Simulation summary

Crystal & Space group & Case & Theory & Remark & Result \\
\hline
RhPt2 & I4/mmm & neutral Pt vacancy, 27-atom cell & HSE06 & - & density of electronic states g(E) within roughly 0.4 eV on either side of the Fermi level 1.032 states/eV per atom \\
Ni3AgC & Pm-3m & - & optPBE-vdW & - & density of electronic states g(E) within roughly 0.4 eV on either side of the Fermi level 0.806 states/eV per atom; spin polarization near EF -6.73 %; largest single-site spin moment (m_max) 0.204 μB \\
Ta2NbIr & P42/mmc & platinum incorporated on the iridium sublattice, 1-in-8 replacement & r2SCAN+D3(BJ) & - & density of electronic states g(E) within roughly 0.4 eV on either side of the Fermi level 0.613 states/eV per atom \\
CoAsO4 & C2/m & - & TASK & - & average electron effective mass 1.21 mₑ \\
Ga5AlP5Sb & Pmm2 & neutral vacant phosphorus site (site 4 of 5), 24 atoms/cell & r2SCAN & - & avg. 1NN radial relaxation around the defect (+ outward, − inward) -0.087 Å; maximum change in position of a host atom 1.184 Å \\
HfZrMoZn & F-43m & neutral vacant hafnium site, 32 atoms/cell & HSEsol & - & density of electronic states g(E) within roughly 0.4 eV on either side of the Fermi level 0.639 states/eV per atom \\
Ta2MoSi2C5 & P3m1 & niobium incorporated on the tantalum sublattice (site 1 of 2), 25% Nb doping & v2-sregTM & - & density of electronic states g(E) within roughly 0.4 eV on either side of the Fermi level 0.434 states/eV per atom \\
VFeGa & - & (110)-oriented slab, t ≈ 10 Å, outermost Ga atoms replaced with Zn & PBEsol & - & net spin moment 0.03 μB/atom \\
BaW4O12 & Im-3m & - & r2SCAN & - & cell length a 7.725 Å \\
Mn2Ni4Zn3 & C2/m & (110) slab, 9.9 Å thick film & PBEsol & - & surface formation energy 2.14 J m-2 \\
La5Pb3Se & P63/mcm & neutral antisite selenium on the lead sublattice, 36 atoms/cell & HISS & - & density of electronic states g(E) within roughly 0.4 eV on either side of the Fermi level 0.574 states/eV per atom \\
ordered CsCuCdSe0.5S1.5 & Cm & - & r2SCAN & - & calculated density 4.700 g/cc; mean NN distance 2.521 Å; cell length a 14.43 Å; lattice parameter b 6.604 Å; c 5.880 Å; conventional unit cell angle β 90.02 degrees \\
Co2NiPt3Si6 & Pm & - & HSE06 & - & density of electronic states g(E) within roughly 0.4 eV on either side of the Fermi level 0.180 states/eV per atom \\
BiSbTe3 & P21/m & ultrathin sheet, 2L & LDA & - & E_vac − E_CBM 4.72 eV \\
Co4Pd & R-3m & (11-20) slab, 6.3 Å thick film & r2SCAN & - & mean NN distance 2.381 Å; vertical distance between the film's topmost and bottommost nuclei 5.573 Å; separation of the closest pair of atoms 2.293 Å \\
HgZn2S3 & P3m1 & (11-20) slab, 5.8 Å thick film & PBEsol & - & surface formation energy 0.40 J m-2 \\
NpIr2Si2 & P4/nmm & (100) slab, 4.1 Å thick film & r2SCAN & not the ground state & electron work function 3.55 eV \\
Ti4CuSi4 & C2/m & - & LDA & - & computed E_gap 0.00 eV \\
TiAgAl2 & P4mm & - & PBEsol & - & lowest Γ-point phonon frequency excluding acoustic modes (imaginary reported as negative) 117.9 cm-1 \\
Ta2NbRu2Cu & P4mm & (110) slab, 6.4 Å thick film & LDA & - & electron work function 4.36 eV \\
B20 OsSi & - & - & r2SCAN & doubtful: two programs disagree under PBEsol & optical extinction coefficient at a wavelength of 589 nm 1.557; index of refraction n for 193 nm light 3.413 \\
IrZn2Ge & P63/mmc & (0001) surface, 12.3 Å film & PBEsol & - & density of electronic states g(E) within roughly 0.2 eV on either side of the Fermi level 0.217 states/eV per atom \\
Ti4GaC2S & P-6m2 & - & rev-vdW-DF2 & - & density of electronic states g(E) within roughly 0.4 eV on either side of the Fermi level 0.355 states/eV per atom \\
Ta3NbMoS10 & Cm & Cl substituting for S (site 7 of 10), 1 in 30 & HSE06+D3(BJ) & doubtful: the cell isn't fully relaxed & density of electronic states g(E) within roughly 0.4 eV on either side of the Fermi level 0.409 states/eV per atom \\
ordered In0.4Ga0.6P0.8As0.2 & Cm & neutral antisite indium on the gallium sublattice (site 1 of 3), 30-site supercell, all Δμ = 0 relative to the elemental phases & vdW-DF3-opt1 & doubtful: it includes the strain energy of another functional's geometry & formation enthalpy 0.29 eV \\
TaNb2Cd2 & I4/mmm & - & r2SCAN & - & volume per atom 19.2 Å3/atom \\
Ga6AsSb5 & R3 & aluminum incorporated on the gallium sublattice (site 4 of 4), 1-in-12 replacement & HSE06 & doubtful: it includes the strain energy of another functional's geometry & energy of substitution -0.05 eV \\
Zr2RuGa3 & P63/mmc & - & vdW-DF3-opt2 & doubtful: it includes the strain energy of another functional's geometry & E_f -0.58 eV/atom \\
TaPt2Ni & Pmmn & - & PBEsol & without LO-TO splitting & highest-frequency Γ mode without LO–TO splitting 209 cm-1 \\
MgRhZn & I4mm & cadmium incorporated on the magnesium sublattice, 1-in-9 replacement & HISS & - & density of electronic states g(E) within roughly 0.4 eV on either side of the Fermi level 0.208 states/eV per atom \\
ordered Mg0.5Cd0.25Zn0.25Te & R3m & neutral antisite tellurium on the cadmium sublattice, 32-site supercell, all Δμ = 0 relative to the elemental phases & PBEsol & - & formation enthalpy 2.29 eV \\
Pt3Al & I4/mcm & Fe substituting for Al, 1 in 8 & PBEsol+DMFT & - & maximum long-time d-shell magnetic moment in the paramagnetic phase 3.197 μB; largest unscreened (instantaneous) d-shell local moment 3.302 μB \\